Simulation summary

hydroxylated Al2O3(0001) of the α phase, with 15.3 bridging OH groups per nm², reaction O-SiH3* + H2O → O-SiH2(OH)* + H2 (co-reactant's ligand exchange; following O-H* + SiH3(NiPr2) → O-SiH3* + HNiPr2; the grafted Si is bonded to one O of the surface), computational cell spanning 1.37 nm^2 by HSE06-D3(BJ)//r2SCAN+rVV10 -> lowest unoccupied level of the slab (after the step, with any gaseous product gone, relative to vacuum) -0.89 eV